LiLaPd6B (No. 216), element: Li by r2SCAN, harmonic => RMS displacement of Li along one axis at 298 K (r2SCAN) 0.145 Å